DFT results

TiNiIrPt (Pmmm, #47) by r2SCAN meta-GGA → worst-axis ρ0λ 23.6 ×10⁻¹⁶ Ω m², spin polarisation of the current -30 %
Ni7Ga (P-6m2) by r2SCAN meta-GGA → worst-axis ρ0λ 9.93 ×10⁻¹⁶ Ω m², spin polarisation of the current 45 %
LaMgNi2Ge2 (P-3m1, #164) by r2SCAN meta-GGA → worst-axis ρ0λ 19.2 ×10⁻¹⁶ Ω m²
Hf4TiIn3 (P4/mmm, #123) by r2SCAN meta-GGA → worst-axis ρ0λ 32.5 ×10⁻¹⁶ Ω m²